First-principles data

- trigonal Nb₄Al₃Mo₂ (space group No. 164): MACE-MPA-0 (machine-learned potential) shear modulus (Hill average) 42.28 GPa, Young's modulus (Hill average) 118.3 GPa, elastic constant C11 247.4 GPa, elastic constant C12 175.5 GPa, elastic constant C13 145.3 GPa, elastic constant C33 331.5 GPa
- MgZn2InGaO6 (space group Pm), +1.5% biaxial strain in the (001) plane: r2SCAN meta-GGA longest distance from In to its first shell of neighbours 2.259 Å, strain normal to the (001) plane -1.268 %
- In2B2NAs3 (space group Amm2): HSE06 hybrid DFT (remark: doubtful: it relaxed to a cell whose proportions differ from the given one's by over 8%) calculated band gap 0.00 eV
- rhombohedral BaCu₄As₂ (space group No. 166), under biaxial strain of -1.6% in the (0001) plane: PET-OMat-S (machine-learned potential) energy relative to the unstrained cell 5.341 meV/atom, mean in-plane stress, positive in tension -2.856 GPa
- monoclinic Sr₄GeSeBr₂ (space group No. 10): r2SCAN meta-GGA (remark: doubtful: the gap is so narrow that the bands may be inverted) hole mass (harmonic mean over directions) 0.309 m_e
- rhombohedral Ni₂VTaO₆ (space group No. 146): OFR2 (remark: doubtful: it includes the strain energy of another functional's geometry) energy of formation -1.99 eV per atom
- trigonal InGa₇Te₂Se₆ (space group No. 156), (0001) plane strained biaxially by +2.4%, remaining dimensions unchanged: rev-vdW-DF2 energy relative to the unstrained cell 8.472 meV/atom, mean in-plane stress, positive in tension 2.069 GPa
- monoclinic AcLaTl₂Te₃Se (space group No. 12), under biaxial strain of +1% in the (001) plane: DFT (PBEsol) mean electron mass 0.69 electron masses
- tetragonal CrIr₂ (space group No. 139): DFT-LDA calculated band gap 0.00 eV
- monoclinic AlSbSe₄ (space group No. 12): r2SCAN+rVV10 density of states within about 0.2 eV of the Fermi level 0.363 states/eV per atom
- tetragonal CaVMnP₂ (space group No. 119): rVV10 (remark: doubtful: it relaxed to a cell whose proportions differ from the given one's by over 8%) net moment 0.29 μB per atom
- C14H26NiO6 (space group P-1): vdW-DF2 (remark: doubtful) hole mass (harmonic mean over directions) 7.672 m_e
- monoclinic Sn₂H₂Cl₄ (space group No. 14): r2SCAN meta-GGA (remark: doubtful: it includes the strain energy of another functional's geometry) energy of formation -0.62 eV per atom
- monoclinic PbGeGa₂F₁₀ (space group No. 5): DFT (PBEsol) (remark: doubtful) hole mass (harmonic mean over directions) 5.221 m_e
- ordered SnSe₀.₅Te₀.₅, atomically thin sheet: r2SCAN meta-GGA ionization potential 4.42 eV
- Ru2Ir9Co (space group P4/mmm): SevenNet-l3i5 (machine-learned potential) volume 14.2 Å³ per atom
- cubic CaNbS₃ (space group No. 221): PET-MAD-S 1.6 (machine-learned potential) energy of formation -1.37 eV per atom
- Zr2PbB (space group R-3m): PBEsol+SOC energy of formation -0.54 eV per atom
- tetragonal Pd₄Ge (space group No. 125): HSE06 hybrid DFT calculated band gap 0.00 eV
- AgAlSe2 (space group P-4m2), -3% biaxial strain in the (001) plane: HSE06 hybrid DFT onset of strong absorption (10 per μm) 3.553 eV, reflectance at 589 nm 19.50 %, refractive index at 589 nm 2.580, extinction coefficient at 589 nm 0.063, refractive index at 193 nm 2.369, extinction coefficient at 193 nm 1.553 [measured: unstrained AgAlSe2 (chalcopyrite, I-42d): refractive index = 2.47]
- triclinic CH₃N₃O₂S (space group No. 2), uniaxially strained by +3% along [001]: r2SCAN+D3(BJ) (remark: doubtful) hole mass (harmonic mean over directions) 5.157 m_e
- VWB4 (space group Pmmm), -2% uniaxial strain along [100]: HSE06 hybrid DFT calculated band gap 0.00 eV
- rhombohedral bismuth monophosphide (space group No. 166), pressure: 0.5 GPa: HSE06 hybrid DFT (remark: doubtful: it includes the strain energy of another functional's geometry) enthalpy relative to the C2/m structure 128.1 meV/atom
- monoclinic Sn₂MnSe₃S₃ (space group No. 8): r2SCAN+rVV10 largest spin moment on one atom 3.357 μB